First-principles data

Q: What does PBEsol+D3(BJ) give for C₄F₆ in R-3m (+1% biaxial strain parallel to (0001))?
A: The lowest Γ-point phonon frequency excluding acoustic modes (imaginary reported as negative) is -72.54 cm^-1.

Task: estimate the MACE-MPA-0 (machine-learned potential) result for PbHg2Te3 in P-3m1 (remark: without LO-TO splitting).
Answer: highest optical phonon frequency at Γ 84 cm^-1